Simulation summary

compound, space group, case, functional, typical distance from Pd to the nearest Pd [Å], typical distance from Pd to the nearest Al [Å], typical distance from Al to the nearest Al [Å]
Pd₂Al₃, No. 164, "anti-site disordering, degree of long-range order η = 0.75, 1 for perfect order, 0 for a random alloy", DFT (PBEsol), 2.81, 2.48, 2.77